Calculated properties

TaTi₂Ni₆Al₃ in #71 | optB86b-vdW (remark: doubtful: it includes the strain energy of another functional's geometry) | energy of mixing from TiNi2Al and TaNi2Al in the Fm-3m structure: 0.802 meV/atom